Computed values

Compound	Case	Method	Remark	Result
fluorinated (001)-oriented m-HfO2 slab with 7.6 bridge-bonded F atoms per nm²	N atom (bonded to 3 F, and to Hf of the surface) of intact adsorbed NF3, coverage 0.95 per nm²	PBEsol ΔSCF on r²SCAN+rVV10 geometries	its lab check passed, but had no case like this; one of several forms of this termination; the surface is metastable, as it has a lower form; at best metastable, as a reacted form is lower; less sure, as electrons probably drifted into a level that the hole pulls down	N 1s binding energy (referenced to the vacuum level of the adsorbate-free surface, calibrated to one measured line) 413.46 eV
Si(100)-(2×1):H,NH2 with one of each on every dimer and all NH2 along the same edge of the row	surface N atom (bonded to 2 H and Si, and to Ta of the adsorbate; donating an H bond to N; 0.1 Å below the adsorbate-free surface's top heavy atom) beside intact adsorbed TaCl5, coverage 0.85 per nm²	PBEsol ΔSCF on r²SCAN+rVV10 geometries	its lab check passed, but had no case like this	N 1s binding energy (referenced to the vacuum level of the adsorbate-free surface, calibrated to one measured line) 403.15 eV
(10-10) surface of AlN with one NH2 group bound to each outermost aluminum atom and one hydrogen atom to each outermost nitrogen atom	N atom (bonded to 2 C and Hf; accepting an H bond from N; one of 3 alike) of intact adsorbed Hf(NMe2)4, coverage 1.08 per nm²	r²SCAN ΔSCF on r²SCAN+rVV10 geometries	its lab check passed, but had no case like this	N 1s binding energy (referenced to the vacuum level of the adsorbate-free surface, calibrated to one measured line) 401.52 eV; N 1s chemical shift referenced to the substrate's own N 1s line 0.66 eV; N 1s BE shift from the substrate line (initial-state part only) 0.15 eV; final-state relaxation term in BE(N 1s) − BE(substrate N 1s) 0.51 eV
clean Cu(111)	N atom (bonded to 2 C and Ge; N-C 1.44 to 1.45 Å, N-Ge 1.82 Å; one of 2 alike) of intact adsorbed Ge(NMe2)4, coverage 1.14 per nm²	PBEsol ΔSCF on r²SCAN+rVV10 geometries	its lab check passed, but had no case like this; the hole is probably overscreened in this small cell	N 1s binding energy (referenced to the Fermi level, calibrated to one measured line) 399.44 eV